Simulation summary

Formula  Space group  Method  Remark  Result
W<sub>10</sub>ScY  C2/m  PET-MAD-S 1.6 (machine-learned potential)  -  incompressibility 206 GPa
Y<sub>4</sub>Sb<sub>2</sub>S<sub>3</sub>  P-3m1  HSE06+D3(BJ)  without LO-TO splitting  highest optical phonon frequency at Γ 277 cm^-1